First-principles data

HSE06 ΔSCF on r2SCAN geometries predicts that a defect pair of a hafnium-for-indium substitution and a zinc-for-indium substitution in cubic indium oxide (charge 0, on the In site with 6 O at 2.13 to 2.23 Å and the In site with 6 O at 2.18 Å, atom: O with 1 Hf at 2.12 Å, 2 In at 2.13 to 2.19 Å and 1 Zn at 2.24 Å, 2.1 Å from the defect) (remark: such values missed their lab check) has an O 1s core-electron binding energy shift (ΔCEBE) relative to the pristine lattice of -0.10 eV. r2SCAN ΔSCF predicts that a defect pair of a hafnium-for-lanthanum substitution and the oxygen self-interstitial in A-type lanthanum oxide (charge -1, atom: O with 1 Hf at 2.03 Å and 3 La at 2.49 to 2.58 Å, 2.0 Å from the defect) (remark: such values missed their lab check) has a ΔEB(O 1s) relative to the same site in the perfect lattice of 0.41 eV, an O 1s core-level binding energy shift relative to the average over O sites in the perfect crystal of 0.54 eV, an initial-state term of ΔEB(O 1s) (defective minus perfect crystal, same site) of 0.30 eV and a screening contribution to the O 1s binding-energy shift with respect to the corresponding site in the pristine crystal of 0.11 eV.